DFT results

## PbSrBiSbO6 (F-43m)
vdW-DF-cx results
hole mass (harmonic mean over directions): 0.706 m_e

## GeH3Cl (Cmc2_1), P = 4 GPa
DFT (LDA) results
hole mass (harmonic mean over directions): 0.787 m_e

## Lu4AlSiNO8 (P2_1/c)
DFT-PBEsol results
remark: doubtful
hole mass (harmonic mean over directions): 4.144 m_e

## BaSF6 (C2)
DFT-PBEsol results
hole mass (harmonic mean over directions): 4.168 m_e
median energy of the optical transitions: 10.41 eV

## Y4Hf3Zr3O18 (Cm), P = 5 GPa
DFT-r2SCAN results
remark: doubtful
hole mass (harmonic mean over directions): 1.309 m_e

## C4Br2F6Te (C2/c)
vdW-DF2 results
hole mass (harmonic mean over directions): 2.613 m_e

## PF3 (P6_3), P = 4 GPa
MVS results
remark: doubtful
hole mass (harmonic mean over directions): 6.665 m_e

## C6H4Br2O2Se (Pc), P = 1.5 GPa
MS-B86bl results
remark: doubtful
hole mass (harmonic mean over directions): 4.126 m_e